Simulation summary

Task: estimate the r2SCAN+rVV10 result for HfCl4/Ti(0001), clean surface (molecular adsorption, coverage 0.84 nm⁻²) (remark: may include a change of the slab's magnetic state; the slab's magnetism is unchecked; the slab's magnetism is probably much exaggerated; at best metastable, as a reacted form is lower in r2SCAN+rVV10).
Answer: shortest adsorbate–surface Hf–Ti distance 2.55 angstrom, shortest adsorbate–surface Cl–Ti distance 2.49 angstrom and largest change in Hf–Cl bond distance upon adsorption 0.293 angstrom